DFT results

## Ga2Se2S in R3m
rev-vdW-DF2 results
remark: doubtful: the cells may differ in a second way, such as a distortion that only some of them made, so their differences needn't come from the stated change
enthalpy of formation: -0.55 eV atom⁻¹

## In2Ga3As2Bi3 in Imm2, no. 44, biaxial ε_∥ = -0.75%, (001) plane
SevenNet-0 (machine-learned potential) results
cell volume per atom: 31.5 Å3/atom

## PrKS2 in R-3m, no. 166
PBEsol results
degree of spin polarisation around E_F: 100 %
maximum spin magnetic moment on a single atom: 1.905 μB

## Ni3FeS4 in P-43m, no. 215, biaxial ε_∥ = +2%, (001) plane
MACE-MPA-0 (machine-learned potential) results
strain energy: 4.744 meV atom⁻¹
half-trace of the in-plane stress tensor (compression negative): 2.167 GPa

## InAl3Sb2As2 in R3m, -2.25% biaxial strain in the (0001) plane, other dimensions held
r2SCAN results
calculated E_g: 0.19 eV

## Fr2NaLiTe2 in P-4m2
HSE06 results
calculated minimum direct band gap: 2.599 eV
hole conductivity effective mass (directional harmonic mean): 0.786 m0

## C8H18N2O4 in C2/m, no. 12, P = 1.5 GPa
HSE06+D3(BJ) results
remark: without LO-TO splitting
highest optical phonon frequency at Γ: 3184 cm-1

## CdMg2O3 in P2/m, no. 10
rSCAN results
calculated E_g: 2.24 eV

## InAuPdZr in F-43m, no. 216
r2SCAN results
cell volume per atom: 18.6 Å3/atom

## SrSiO3 in Pm-3m, no. 221, biaxial ε_∥ = -0.5%, (001) plane
PBEsol results
strain energy: 0.656 meV atom⁻¹
half-trace of the in-plane stress tensor (compression negative): -1.848 GPa

## Sn2SiSe3S in Cm, no. 8, Cm ordering, 33% unlike pairs
HSE06 results
total energy with respect to the Cm configuration with 56% unlike-atom pairs: -1.268 meV atom⁻¹

## Fe12Pt3Co in P4/mmm, no. 123
EAM (force field) results
remark: doubtful: it relaxed to a cell whose proportions differ from the given one's by over 8%
Hill shear modulus: 88.96 GPa
VRH Young's modulus: 235.8 GPa
elastic constant C11: 381.3 GPa
elastic constant C12: 114.0 GPa
elastic constant C13: 190.1 GPa
elastic constant C33: 277.2 GPa